First-principles data

Mo6PtAl [Pm-3], In substituting for Al, 1 in 4; PBEsol; ΔE_sub: 1.56 eV
K2SnGeSb2 [P3m1], In substituting for Sn (site 1 of 2), 1 in 8; PBEsol; ΔE_sub: 0.59 eV
CdZnSeTe [P1], substitutional Cu impurity at the Zn site (next to 1 Se and 3 Te), substitution level 1/6; r²SCAN+D3(BJ)-ATM+SOC (remark: doubtful: it includes the strain energy of another functional's geometry); ΔE_sub: 1.24 eV
BaSrHfZrO6 [P4/mmm], substitutional In impurity at the Zr site, substitution level 1/4; PBE (remark: doubtful: it includes the strain energy of another functional's geometry); ΔE_sub: 7.83 eV
InGaN2 [R3m], O substituting for N (next to 1 Ga and 3 In), 1 in 14; PBE; ΔE_sub: -2.28 eV
MoSnS4 [P-6m2], Ta substituting for Sn, 1 in 4; PBE+D3(BJ); ΔE_sub: -2.42 eV
SnGeSiN4 [P2_1/m], substitutional Ce impurity at the Sn site, substitution level 1/4; PBE; ΔE_sub: -2.65 eV
MgZnSiGeO6 [R3], substitutional Cd impurity at the Mg site, substitution level 1/4; r2SCAN; ΔE_sub: 4.18 eV